Simulation summary

crystal & symmetry & case & method & remark & length of the most stretched B–N bond at 14.4% tensile strain [Å] & length of the most stretched B–N bond at 14.7% tensile strain [Å] & length of the most stretched B–N bond at 15.3% tensile strain [Å] & length of the most stretched B–N bond at 16.6% tensile strain [Å] & length of the most stretched B–N bond at 17.8% tensile strain [Å] & length of the most stretched B–N bond at 18.4% tensile strain [Å] \\
\hline
AlN & P63mc & ordered alloy with B on 1 of 8 Al sites, wurtzite structure, neutral Al7BN8 cell of symmetry P3m1, in tension along [0001], other stresses relaxed & DFT (r2SCAN) & the structure may change to another form before the highest stress & 3.015 & 3.044 & 3.086 & 3.094 & 3.132 & 3.159 \\